formula  system  functional  remark  result
CH3OH* → CH3O* + H* on Mo(110) already carrying 2.7 × 10¹⁴ CH2CHCH2/cm²  1.12 nm² cell  rev-vdW-DF2  this method missed its lab check on clean surfaces' barriers; any barrier to entering the layer is left out  TS energy vs. gas-phase reactant -0.38 eV
reaction Ru(dmbd)(CO)3* → Ru(dmbd)(CO)2* + CO* on Ru(0001) precovered with 1.3 dmbd per nm²  1.59 nm² cell, dmbd: 2,3-dimethylbutadiene  RPBE//rev-vdW-DF2  the top lies below the separated reactants or products  TS energy vs. gas-phase reactant -0.57 eV; transition-state energy relative to that on the clean surface, both referenced to the gas phase 0.38 eV